crystal, symmetry, case, method, remark, result
4H-SiC, P63mc, "pair made of a Mg atom occupying a Si lattice site and a Si-on-C antisite (MgSi–SiC), 4H polytype, charge 0, on the Si site with 4 C at 1.88 to 1.89 Å and the C site with 4 Si at 1.89 Å, atom: C with 3 Si at 1.82 to 1.88 Å and 1 Mg at 2.02 Å, 2.0 Å from the defect", HSE06 ΔSCF on r2SCAN geometries, such values missed their lab check, ΔEB(C 1s) relative to the same site in the perfect lattice -0.98 eV; C 1s core-level shift with respect to the site-averaged pristine bulk value -1.00 eV
a 3-atom Mg cluster on bare GaN(10-10), -, lowest heaped or upright form, r2SCAN+rVV10, -, "d_min(Mg-Mg) in the cluster 2.83 Å; distance to the nearest surface N atom 1.97 Å; overall charge state of the cluster from Bader charge analysis 2.46 e; net spin magnetisation of the cluster by Hirshfeld partitioning 0.0 Bohr magnetons; metal–support adhesion energy of the whole cluster, with the free cluster held in its adsorbed shape (positive if bound) 4.98 eV"
amorphous SiOₓ with x = 1.5 (modelled as Si44O66), -, "one N2 molecule, at one cell's lowest site, centred 3.29 Å from the nearest atom of the undisturbed glass, closest contact N to O 3.18 Å, at rest", r2SCAN+rVV10, the glass is a bond-switching model, highest harmonic frequency from the guest-only partial Hessian 2490 cm⁻¹; 2nd highest harmonic frequency of the guest (host atoms fixed) 100 cm⁻¹; 3rd highest harmonic vibrational wavenumber of the guest in the rigid glass 80 cm⁻¹; harmonic vibrational frequency of the guest's 4th highest mode with the glass atoms frozen 70 cm⁻¹; harmonic vibrational frequency of the guest's 5th highest mode with the glass atoms frozen 40 cm⁻¹; harmonic vibrational frequency of the guest's 6th highest mode with the glass atoms frozen 40 cm⁻¹
La replacing Al near the interface of an amorphous Al2O3 layer on amorphous InGa3Zn2O8, -, "0.4 Å into the amorphous InGa3Zn2O8 from interface 1, at a site bonded to 5 O, Fermi level at the VBM of amorphous InGa3Zn2O8, against double hcp La and fcc Al", HISS, one site in one model; not converged with the cell's size; a hybrid's energy for a metal is a doubtful reference; not checked against measurements, formation energy (q = 0) 1.53 eV
(10-10) surface of β-Si3N4 bearing 4.5 NH2 and 4.5 NH per square nanometer, -, "band of the C-H stretch of CH3 bonded to N (the lower in wavenumber of 2 such; 3 modes per cell) at the reacting site after the step N-H* + Hf(NMe2)4 → N-Hf(NMe2)3* + HNMe2, 1.3 nm² cell", rev-vdW-DF2, not checked against measurements; the product may have lower forms, absolute IR intensity A per cell (E-field perpendicular to the surface) 43 km/mol
amorphous In-Ga oxide (In:Ga = 1:2), -, "O atom (bonded to 3 In and 1 Ga; 3.22 Å from the defect) at interstitial H (charge +1; as a hydroxyl; nearest metals Ga at 2.3 Å, In at 2.4 Å, In at 2.6 Å, Ga at 2.7 Å and In at 2.9 Å)", LAK on r2SCAN geometries, "such values missed their lab check; a learned potential made the glass; the sign means little, as η is near 1", ¹⁷O NMR quadrupolar coupling parameter C_Q 1.46 MHz
pseudomorphic Al0.25Ga0.75N on GaN(0001), -, Ga atom (bonded to 4 N at 1.93 to 1.96 Å; 2.4 Å from the defect's centre; 3.5 Å into the GaN from the interface at the Ga face (0001) of GaN) at interstitial H (charge +1; 5.0 Å into the GaN from the interface at the Ga face (0001) of GaN) in a stack, HSE06 ΔSCF, atoms' shifts narrowly missed their lab check; one small model of the interface; the alloy is an ordered stand-in, Ga 2p binding energy shift with respect to the same atom without the defect 0.42 eV
ordered In0.25Al0.75P, P-43m, "H atom occupying a P lattice site (HP), an ordered alloy", r2SCAN with HSE06 band edges, a charge may not be stable, lowest stable net charge -2 e